Simulation summary

| Compound | Space group | Case | Theory | Remark | Result |
|---|---|---|---|---|---|
| titanium monosilicide | Cmmm | (100) surface plane, 9.0 Å thick layer | WC | doubtful: it includes the strain energy of another functional's geometry | surface energy σ 1.7 J m-2 |
| C1 Ge4 Si4 Sn1 | Cm | Va_Si^0 defect (site 4 of 4), calculated in a cell of 30 atoms | LDA | - | density of electronic states g(E) within roughly 0.4 eV on either side of the Fermi level 0.252 states/eV per atom |
| Fe2CoCu | Pmmm | (110) surface, 8.0 Å film | LDA | - | mean nearest-neighbour distance 2.384 Å; film thickness (nucleus to nucleus) 6.151 Å; minimum interatomic distance 2.341 Å |
| ordered GaSe0.5S0.5 | - | Va_Ga^0 defect (next to 1 Ga and 3 Se) in a sheet, 36-site supercell, all Δμ = 0 relative to the elemental phases | PET-OMat-S (machine-learned potential) | - | ΔEf 2.1 eV |
| intermetallic NiCu | - | (11-20) slab, parent-cubic {110} orientation, thickness of about 7 Å, with replacement of the outermost copper by ruthenium | PBEsol | - | mean nearest-neighbour distance 2.442 Å; thickness t measured between outermost atomic centres 6.311 Å; nearest-neighbour distance from a substitution site to the rest of the slab 2.488 Å |
| Ta2VC3 | Immm | - | LDA | - | density of electronic states g(E) within roughly 0.2 eV on either side of the Fermi level 0.446 states/eV per atom |
| lead gallium oxide PbGa2O4 | Ama2 | Br_O defect (site 2 of 3), 4.17% Br-doped | PBEsol | - | a 8.712 Å; b 9.637 Å; cell length c 5.280 Å; average distance from the dopant site to its 2 nearest neighbors 2.510 Å; per-atom volume change ΔV/V0 5.321 % |
| magnesium zinc titanium oxide MgZnTi2O6 | R3 | - | mBJ | - | computed Eg 4.1 eV |
| PbF4 | I4/mmm | - | HSE06@PBE | - | computed Eg 3.9 eV |
| intermetallic Fe4CoPdNi2 | Amm2 | - | PBEsol | - | density of electronic states g(E) within roughly 0.4 eV on either side of the Fermi level 1.021 states/eV per atom; spin polarisation in the vicinity of the Fermi level -45.79 %; largest local magnetic moment (spin contribution) 2.628 μ_B |
| C1 N1 Ta1 Ti1 | R3m | (11-20) surface plane, 4.6 Å thick layer | r2SCAN | - | surface energy σ 3.3 J m-2 |
| wurtzite zinc sulfide | - | (10-10) surface plane, 13.1 Å thick layer | PBE+D3 | doubtful: it includes the strain energy of another functional's geometry | surface energy σ 0.6 J m-2 |